Calculated properties

low-density amorphous InGaZnO₄ (5.53 g/cm³), Zn atom (bonded to 4 O; 3.76 Å from the defect) at interstitial H (charge +1; as a hydroxyl; nearest metals Ga at 2.4 Å, In at 2.7 Å, Ga at 2.8 Å, Zn at 2.9 Å and In at 3.5 Å) | LAK on r2SCAN geometries (remark: such values missed their lab check; a learned potential made the glass) | ⁶⁷Zn quadrupolar coupling constant C_Q: -24.7 MHz
amorphous InZnO_x (In/Zn = 1/3), Zn atom (bonded to 4 O at 1.89 to 2.03 Å), quenched sample no. 2, free of defects | r2SCAN with semicore states (remark: such values missed their lab check; a learned potential made the glass) | ⁶⁷Zn quadrupolar coupling constant C_Q: 18.4 MHz
non-crystalline In–Ga–Zn oxide with [In]:[Ga]:[Zn] = 1:1:4, Zn atom (bonded to 5 O; to 4 O without the defect; 2.68 Å from the defect) at interstitial H (charge +1; as a hydroxyl; nearest metals Zn at 2.4 Å, Ga at 2.5 Å, Zn at 2.7 Å, Zn at 2.7 Å and Zn at 2.7 Å) | r²SCAN (remark: such values missed their lab check; a learned potential made the glass; includes a lasting rearrangement of the glass) | ⁶⁷Zn quadrupolar coupling constant C_Q: -17.5 MHz | quadrupolar asymmetry parameter η_Q: 0.30
amorphous InZnO_x (In/Zn = 1/2), Zn atom (bonded to 4 O; 3.31 Å from the defect) at an O vacancy (charge 0; the missing O was bonded to 1 In and 3 Zn; nearest metals In at 1.9 Å, Zn at 2.0 Å, Zn at 2.5 Å, Zn at 2.6 Å and Zn at 3.3 Å) | r²SCAN (remark: such values missed their lab check; a learned potential made the glass; the structure isn't a minimum in HSE06; includes a lasting rearrangement of the glass) | ⁶⁷Zn quadrupolar coupling constant C_Q: -16.4 MHz | quadrupolar asymmetry parameter η_Q: 0.39
amorphous InZnO_x (In/Zn = 1/1), Zn atom (bonded to 4 O; 3.53 Å from the defect) at an O vacancy (charge 0; the missing O was bonded to 2 In and 1 Zn; nearest metals Zn at 1.7 Å, In at 1.7 Å, In at 2.1 Å, In at 3.2 Å and In at 3.4 Å) | r²SCAN (remark: such values missed their lab check; a learned potential made the glass) | ⁶⁷Zn quadrupolar coupling constant C_Q: -28.3 MHz | quadrupolar asymmetry parameter η_Q: 0.44
amorphous In-Ga-Zn oxide (In:Ga:Zn = 5:1:6), Zn atom (bonded to 4 O; 2.91 Å from the defect) at an O vacancy holding one H (charge -1; as H on metal; the missing O was bonded to 1 In, 1 Ga and 2 Zn; nearest metals Zn at 2.0 Å, In at 2.1 Å, Zn at 2.3 Å, Ga at 2.4 Å and Zn at 2.9 Å) | r²SCAN (remark: such values missed their lab check; a learned potential made the glass; it may ionize in a larger cell; metals trap two of the electrons, and in HSE06 such forms are almost never as stable as charge +1; the sign means little, as η is near 1) | ⁶⁷Zn quadrupolar coupling constant C_Q: 21.2 MHz | quadrupolar asymmetry parameter η_Q: 0.91
non-crystalline In–Ga–Zn oxide with [In]:[Ga]:[Zn] = 5:1:3, Zn atom (bonded to 5 O; 3.33 Å from the defect) at interstitial H (charge -1; as H on metal; nearest metals In at 1.9 Å, In at 1.9 Å, In at 2.5 Å, In at 2.8 Å and Zn at 3.3 Å) | r²SCAN (remark: such values missed their lab check; a learned potential made the glass; usually not the lowest form at this charge) | ⁶⁷Zn quadrupolar coupling constant C_Q: -23.1 MHz | quadrupolar asymmetry parameter η_Q: 0.78
amorphous In-Ga-Zn oxide (In:Ga:Zn = 1:3:6), Zn atom (bonded to 4 O; to 5 O without the defect; 2.87 Å from the defect) at interstitial H (charge -1; as H on metal; nearest metals Zn at 1.7 Å, Zn at 1.7 Å, Zn at 2.9 Å, Ga at 3.0 Å and Zn at 3.3 Å) | LAK on r2SCAN geometries (remark: such values missed their lab check; a learned potential made the glass; usually not the lowest form at this charge; includes a lasting rearrangement of the glass; the sign means little, as η is near 1) | ⁶⁷Zn quadrupolar coupling constant C_Q: -22.3 MHz